Calculations on Bi2 P2 Sc3 Ti1 (space group P3m1) with SevenNet-l3i5 (machine-learned potential) yield a bulk modulus of 80 GPa.

With DFT (PBEsol), we obtain for Ir1 Rh6 Sc1 (space group Fm-3m) a density of states within about 0.2 eV of the Fermi level of 0.888 states/eV per atom, a shear modulus (Hill average) of 157.2 GPa, a Young's modulus (Hill average) of 394.6 GPa, an elastic constant C11 of 416.0 GPa, an elastic constant C12 of 194.1 GPa and an elastic constant C44 of 198.6 GPa.

Calculations on Cu3 Pt1 (space group Pm-3m) (+2.4% (001) biaxial strain, out-of-plane dimension fixed) with SevenNet-0 (machine-learned potential) yield an energy relative to the unstrained cell of 14.09 meV/atom and a mean in-plane stress, positive in tension of 6.806 GPa.

With r2SCAN meta-GGA, we obtain for Pd5Au2Cu (space group I4/mmm) a resistivity from phonons at 300 K (in the basal plane) of 5.248 μΩ cm, a resistivity from phonons at 300 K (along c) of 6.491 μΩ cm, an electron-phonon coupling constant λ of 0.182 and an electrons' mean free path at 300 K of 19.93 nm.

With DFT (PBEsol), we obtain for Al1 Cu6 Mg1 (space group P-6m2) a volume of 12.3 Å³/atom.

With HSE06 hybrid DFT, we obtain for Al6 As1 P3 Sb2 (space group P3m1) (+1% uniaxial deformation along [0001]) a calculated band gap of 0.83 eV.

With DFT (PBEsol), we obtain for Hf1 O7 Si2 V1 (space group C2) a formation energy of -2.78 eV/atom.

With DFT (PBEsol), we obtain for Co4 Ge3 Si1 V4 (space group P-43m) a formation energy of -0.49 eV/atom.

Calculations on S5 Te3 Ti4 (space group P3m1) (+2.4% uniaxial deformation along [11-20]) with HSE06+D3(BJ) yield a density of states within about 0.4 eV of the Fermi level of 0.310 states/eV per atom, an energy relative to the unstrained cell of 3.417 meV/atom and a uniaxial stress, positive in tension of 2.545 GPa.

Calculations on Br6 Rb1 V1 (space group C2/m) with r2SCAN meta-GGA yield a volume of 34.4 Å³/atom.

With r2SCAN+SOC, we obtain for Cu2 Ga1 Ni2 Zr1 (space group Imm2) (biaxial ε∥ = +1%, (001) plane) a density of states within about 0.2 eV of the Fermi level of 0.698 states/eV per atom.

With DFT (PBEsol), we obtain for Cu1 Mo2 Nb1 (space group Ama2) an elastic Debye temperature of 403.4 K.

Calculations on Cd1 Cu2 S2 Se2 V1 (space group Fmm2) (at the lattice parameters of Cu2CdSnS2Se2) with SevenNet-0 (machine-learned potential) (remark: without LO-TO splitting) yield a highest zone-center phonon frequency of 320 cm-1.

With r2SCAN+SOC, we obtain for Mg3 N6 Nb1 Ta2 (space group C2/m) a formation energy of -1.25 eV/atom.

Calculations on KAgC2 (space group P4/mmm) with LC-ωPBE yield a calculated band gap of 8.08 eV.

With HSE06 hybrid DFT, we obtain for Cd4 Mg1 S1 Se4 (space group P1) a volume of 27.7 Å³/atom.

Calculations on scheelite-type ScVO4 (biaxial ε∥ = +0.75%, (001) plane) with PET-OMat-S (machine-learned potential) yield an energy relative to the unstrained cell of 1.123 meV/atom and a mean in-plane stress, positive in tension of 2.194 GPa.

Calculations on Hf1 N3 Ru1 V1 (space group Imm2) (at the lattice parameters of HfTiVN3) with HSE06 hybrid DFT (remark: doubtful: the cell isn't fully relaxed) yield a net magnetic moment of 0.33 μB/atom.

Calculations on Au3 Rb1 Si1 (space group R3m) (biaxial ε∥ = +0.5%, (11-20) plane) with HISS yield a volume of 23.5 Å³/atom.

Calculations on Ag1 Br6 Cs2 P1 (space group Fm-3m) with HSEsol yield a calculated band gap of 1.16 eV.

With HSE06 hybrid DFT, we obtain for Sr2Au (space group Cmce) (on the lattice of Ba2Au) a calculated band gap of 0.00 eV.

Calculations on O1 Ti2 Zr1 (space group Imma) with DFT (PBEsol) yield a Poisson's ratio (Hill average) of 0.245, a longitudinal speed of sound in a polycrystal of 7.033 km/s, a transverse speed of sound in a polycrystal of 4.089 km/s and an elastic Debye temperature of 553.7 K.

Calculations on Bi1 Sc4 Te4 (space group C2/m) with PET-MAD-S 1.6 (machine-learned potential) yield a shear modulus (Hill average) of 30.53 GPa, a Young's modulus (Hill average) of 74.03 GPa, a Poisson's ratio (Hill average) of 0.212, a longitudinal speed of sound in a polycrystal of 3.795 km/s, a transverse speed of sound in a polycrystal of 2.294 km/s and an elastic Debye temperature of 246.9 K.

With DFT (PBEsol), we obtain for Al2 Bi1 La1 O6 (space group R3) (biaxial ε∥ = +2%, (0001) plane) an energy relative to the unstrained cell of 11.06 meV/atom and a mean in-plane stress, positive in tension of 7.921 GPa.